Calculated properties

Calculations on a short-circuited ZrN(111)/Ga₀.₆₇Sc₀.₃₃N(0001)/ZrN(111) capacitor with a wurtzite film and N-terminated electrodes (t = 8 cation layers, ordered zigzag chains of minority cations, ZrN (B1) strained to film, monodomain, abrupt interfaces, layers numbered along +P) with r2SCAN+rVV10 (remark: not checked against measurements; an electrode reconstructed) yield a N(EF) in cation plane 7 of 0.00068 per eV per cation and a N(EF) in cation plane 8 of 0.0032 per eV per cation.

Calculations on a (001)-oriented ferroelectric Hf₀.₅Zr₀.₅O₂ film (Pca2_1) sandwiched between short-circuited ZrN(001) electrodes (8 cation monolayers, ordered alloy, rock-salt ZrN coherently strained to the film, ideal abrupt single-domain model, polarization with respect to cubic fluorite (Fm-3m), planes numbered starting at the interface P points away from) with r2SCAN+rVV10 (remark: not checked against measurements) yield a N(EF) in cation plane 7 of 0.021 per eV per cation and a N(EF) in cation plane 8 of 0.11 per eV per cation.

With r2SCAN+rVV10, we obtain for a polar Pca2_1 Hf₀.₅Zr₀.₅O₂(001) slab between the Ti faces of two TiN(111) electrodes shorted together (8 cation planes thick, ordered alloy, rock-salt TiN strained to fit the film, abrupt single-domain model, polarization counted from cubic fluorite, with Al in place of the metal of the electrode's first plane at its top interface, polarized away from the top interface, planes counted from the interface that the polarization points away from) (remark: not checked against measurements; the film became distorted at an interface) a N(EF) in cation plane 7 of 0.058 per eV per cation and a N(EF) in cation plane 8 of 0.26 per eV per cation.

Calculations on a shorted capacitor of polar (Pca21) Hf0.5Zr0.5O2 (001) between W(110) electrodes (8 cation planes thick, ordered alloy, bcc W strained to fit the film, abrupt single-domain model, polarization counted from cubic fluorite, with Mo in place of all the outermost cations and 1 O added for each outermost cation at its top interface, polarized away from the top interface, planes counted from the interface that the polarization points away from) with r2SCAN+rVV10 (remark: not checked against measurements) yield a N(EF) in cation plane 7 of 0.0084 per eV per cation and a N(EF) in cation plane 8 of 0.21 per eV per cation.